Simulation summary

Formula; Space group; Case; Functional; Remark; Result
CdS2Te2Zn3; P3m1, trigonal; neutral V_Cd, 32-atom cell, μi = μi(pure element); optB88-vdW; doubtful: it includes the strain energy of another functional's geometry; formation energy 2.58 eV
SeTe2; P6_3mc, hexagonal; two-dimensional (2D) nanosheet, N = 2 layers; r2SCAN+D4; -; hole mass (harmonic mean over directions) 1.067 m_e
Cr5MgSe8; I-4m2, tetragonal; Mo_Cr (4-fold site), 1 in every 10 substituted; PBEsol; -; "lattice constant a 7.485 Å; lattice constant c 10.52 Å; mean distance from the doped site to its 4 nearest neighbours 2.455 Å; change in volume per atom 1.046 %"
Ir3Ru; C2/m, monoclinic; neutral V_Ir (site 1 of 3), Ir-rich environment, 32 atoms per supercell; MACE-MPA-0 (machine-learned potential); -; formation energy 2.33 eV
BaCu4FeLa4O13; P4/m, tetragonal; -; HISS; -; largest spin moment on one atom 4.134 μB
Ir2Pt; I4/mmm, tetragonal; (100) slab, film 9.6 angstroms in thickness; r2SCAN+SOC; -; work function 5.02 eV
CuInY; P-62m, hexagonal; (10-10) slab, film 19.3 angstroms in thickness; SG4; doubtful; density of states within about 0.2 eV of the Fermi level 0.631 states/eV per atom
C40 Ge2Ta; -; -; HSE06; -; bulk modulus 169 GPa
BaGaPt; P4/nmm, tetragonal; (100) slab, film 6.9 angstroms in thickness; r²SCAN; -; work function 2.78 eV
Au2CTi2; R-3m, rhombohedral; (11-20) slab, film 10.6 angstroms in thickness; r²SCAN; -; surface energy 1.91 J/m2
Al3B4ErO12; R32, rhombohedral; neutral V_B (site 1 of 2), 40-atom simulation cell; HSE06; doubtful; "calculated widest gap near the Fermi level 2.780 eV; calculated gap between filled and empty levels 1.338 eV"
PtRh2Ru; I4/mmm, tetragonal; (100) slab, film 7.6 angstroms in thickness; HSE06; -; calculated band gap 0.00 eV
Al2Mg2S2Se3; P-3m1, trigonal; two-dimensional (2D) nanosheet, 1 layer thick; HSE06+D3; -; cleavage energy 0.20 J/m2
BaLaAu4; P6/mmm; (11-20) surface, 7.1 Å film; PBEsol; -; work function 3.49 eV
W2SnTe3SSe2; -; sheet; r²SCAN; -; work function 4.81 eV
Ag2AlInSe4; C2, monoclinic; -; HSE06; -; calculated band gap 1.62 eV
CdTe3Zn2; Cmc2_1, orthorhombic; Bi_Te (next to 1 Cd and 3 Zn), 1 in every 18 substituted; DD-RSH-CAM; -; "calculated widest gap near the Fermi level 1.282 eV; largest spin moment on one atom 0.248 μB"
FeLiO6Si2; C2/c, monoclinic; (110) slab, film 12.6 angstroms in thickness; HSE06; not the ground state; electron affinity 4.49 eV
Pt4SSe4Te3; Pm, monoclinic; neutral V_Pt (site 4 of 4), 24-atom cell, μi = μi(pure element); HSE06; doubtful: it includes the strain energy of another functional's geometry; formation energy 3.19 eV
Br6CdCsSc; P312, trigonal; (11-20) slab, film 3.5 angstroms in thickness; HSE06; -; electron affinity 2.64 eV
Al4Co2Ni3Ti; P4mm, tetragonal; Zn_Al (site 2 of 4), dopant: Zn, 25%; vdW-DF2; -; density of states within about 0.4 eV of the Fermi level 0.625 states/eV per atom
GdLa5Mg2Pt; Amm2, orthorhombic; -; PBEsol; -; volume 29.8 Å³/atom
Ni8SbSn2; Immm, orthorhombic; neutral V_Sn, 33-atom cell, μi = μi(pure element); PBEsol; -; formation energy 3.46 eV
As2NNi2Sr2; C2/m, monoclinic; Ge_As, 1 in every 8 substituted; PBEsol; -; substitution energy 0.48 eV
TaCo4Cu; F-43m; neutral Cu-on-Co antisite, 24-atom cell, from the pure elements; optB86b-vdW; doubtful: it includes the strain energy of another functional's geometry; formation energy 0.35 eV
CaPd2Sn; Pmmn; (001) surface, 10.6 Å film; r²SCAN; -; density of states within about 0.2 eV of the Fermi level 0.359 states/eV per atom
BiKO2; C2/c, monoclinic; (100) slab, film 9.6 angstroms in thickness; r²SCAN; -; calculated smallest direct gap 2.473 eV
AgAsPbS3; P2_1/c, monoclinic; Cl_S (3-fold site), 1 in every 12 substituted; r2SCAN+rVV10; -; calculated gap between filled and empty levels 0.000 eV
Mo8Si6TaV; C2, monoclinic; neutral v_Si (next to 8 Mo and 2 Si), 32-atom simulation cell; r²SCAN; -; "mean outward shift of the defect site's first shell of neighbours -0.026 Å; largest shift of a host atom 0.105 Å"
Ag2Au4HgInMg4; P2/m, monoclinic; -; GAM; -; "density of states within about 0.4 eV of the Fermi level 0.269 states/eV per atom; energy of mixing from Mg4Ag6InHg and Mg4Au6InHg in the P2/m structure -19.35 meV/atom"
Ni8Ge3Si; Imm2; neutral Ni vacancy (site 1 of 5), 36-atom cell; r²SCAN; -; density of states within about 0.4 eV of the Fermi level 0.536 states/eV per atom
HgS2Te2Zn3; Cm, monoclinic; -; HSE06; -; calculated band gap 0.20 eV